DFT results

At the DFT-r2SCAN level, Sn-119 Moessbauer spectrometry of tetragonal SnAl4Ag3Sr2 (space group P-4m2) shows an isomer shift against CaSnO3 or SnO2 (Sn) of 1.90 mm/s, a quadrupole splitting (Sn) of 0.85 mm/s, a field gradient Vzz (Sn) of -10.2 ×10²¹ V/m² and a field gradient's asymmetry (Sn) of 0.00. According to DFT-r2SCAN, Sn-119 Moessbauer spectrometry of orthorhombic SnInP14 (space group Pnma) has an isomer shift against CaSnO3 or SnO2 (Sn) of 3.30 mm/s, a quadrupole splitting (Sn) of 1.55 mm/s, a field gradient Vzz (Sn) of -18.6 ×10²¹ V/m² and a field gradient's asymmetry (Sn) of 0.17. At the r2SCAN+rVV10 level, Sn-119 Moessbauer spectrometry of monoclinic SnAgBr3 (space group P21/m) shows an isomer shift against CaSnO3 or SnO2 (Sn) of 3.94 mm/s, a quadrupole splitting (Sn) of 0.64 mm/s, a field gradient Vzz (Sn) of -7.56 ×10²¹ V/m² and a field gradient's asymmetry (Sn) of 0.30. According to DFT-r2SCAN, Sn-119 Moessbauer spectrometry of tetragonal SnGa2Rh5La2 (space group P4/mbm) has an isomer shift against CaSnO3 or SnO2 (Sn) of 1.53 mm/s, a quadrupole splitting (Sn) of -0.71 mm/s, a field gradient Vzz (Sn) of 8.53 ×10²¹ V/m² and a field gradient's asymmetry (Sn) of 0.00. At the DFT-r2SCAN level, Sn-119 Moessbauer spectrometry of orthorhombic SnTi2 (space group Cmcm) shows an isomer shift against CaSnO3 or SnO2 (Sn) of 1.65 mm/s, a quadrupole splitting (Sn) of 0.36 mm/s, a field gradient Vzz (Sn) of -3.86 ×10²¹ V/m² and a field gradient's asymmetry (Sn) of 0.90. At the r2SCAN+rVV10 level, Sn-119 Moessbauer spectrometry of orthorhombic SnHfSe3 (space group Pnma) shows an isomer shift against CaSnO3 or SnO2 (Sn) of 3.37 mm/s, a quadrupole splitting (Sn) of 0.93 mm/s, a field gradient Vzz (Sn) of -10.7 ×10²¹ V/m² and a field gradient's asymmetry (Sn) of 0.53. At the DFT-r2SCAN level, the 119Sn Mössbauer spectrum of FeSn(BO3)2 (space group P-1) shows an isomer shift against CaSnO3 or SnO2 (Sn) of 0.06 mm/s, a quadrupole splitting (Sn) of 0.21 mm/s, a field gradient Vzz (Sn) of -2.54 ×10²¹ V/m² and a field gradient's asymmetry (Sn) of 0.29. At the DFT-r2SCAN level, the 119Sn Mössbauer spectrum of V4SnGeN2 (space group P-6m2) shows an isomer shift against CaSnO3 or SnO2 (Sn) of 1.95 mm/s, a quadrupole splitting (Sn) of 2.35 mm/s, a field gradient Vzz (Sn) of -28.4 ×10²¹ V/m² and a field gradient's asymmetry (Sn) of 0.00. According to DFT-r2SCAN, Sn-119 Moessbauer spectrometry of tetragonal Sn4Ru (space group I4/mmm) has an isomer shift against CaSnO3 or SnO2 (Sn) of 2.03 mm/s, a quadrupole splitting (Sn) of -1.44 mm/s, a field gradient Vzz (Sn) of 16.8 ×10²¹ V/m² and a field gradient's asymmetry (Sn) of 0.47. At the DFT-r2SCAN level, the 119Sn Mössbauer spectrum of MgHf2Rh4Sn (space group R-3m) shows an isomer shift against CaSnO3 or SnO2 (Sn) of 1.28 mm/s, a quadrupole splitting (Sn) of -0.01 mm/s, a field gradient Vzz (Sn) of 0.138 ×10²¹ V/m² and a field gradient's asymmetry (Sn) of 0.00. At the DFT-r2SCAN level, Sn-119 Moessbauer spectrometry of monoclinic SnAlHf2 (space group P21/m) shows an isomer shift against CaSnO3 or SnO2 (Sn) of 1.62 mm/s, a quadrupole splitting (Sn) of 0.18 mm/s, a field gradient Vzz (Sn) of -2.12 ×10²¹ V/m² and a field gradient's asymmetry (Sn) of 0.03. At the r2SCAN+rVV10 level, Sn-119 Moessbauer spectrometry of tetragonal Sn2TlCs2Br7 (space group I4/mmm) shows an isomer shift against CaSnO3 or SnO2 (Sn) of 4.06 mm/s, a quadrupole splitting (Sn) of 0.05 mm/s, a field gradient Vzz (Sn) of -0.60 ×10²¹ V/m² and a field gradient's asymmetry (Sn) of 0.00. According to DFT-r2SCAN, Sn-119 Moessbauer spectrometry of hexagonal SnCuMg (space group P63mc) has an isomer shift against CaSnO3 or SnO2 (Sn) of 1.86 mm/s, a quadrupole splitting (Sn) of -0.17 mm/s, a field gradient Vzz (Sn) of 2.04 ×10²¹ V/m² and a field gradient's asymmetry (Sn) of 0.00. At the DFT-r2SCAN level, Sn-119 Moessbauer spectrometry of cubic Sn2CoPuCe6 (space group Fm-3m) shows an isomer shift against CaSnO3 or SnO2 (Sn) of 1.85 mm/s, a quadrupole splitting (Sn) of 0.00 mm/s, a field gradient Vzz (Sn) of 0.012 ×10²¹ V/m² and a field gradient's asymmetry (Sn) of 0.00. According to DFT-r2SCAN, Sn-119 Moessbauer spectrometry of rhombohedral SnGa8Zn6 (space group R-3) has an isomer shift against CaSnO3 or SnO2 (Sn) of 2.93 mm/s, a quadrupole splitting (Sn) of 0.44 mm/s, a field gradient Vzz (Sn) of -5.29 ×10²¹ V/m² and a field gradient's asymmetry (Sn) of 0.00. At the r2SCAN+rVV10 level, Sn-119 Moessbauer spectrometry of monoclinic Sn2Ba3As4 (space group C2/c) shows an isomer shift against CaSnO3 or SnO2 (Sn) of 1.87 mm/s, a quadrupole splitting (Sn) of 0.86 mm/s, a field gradient Vzz (Sn) of -9.90 ×10²¹ V/m² and a field gradient's asymmetry (Sn) of 0.52.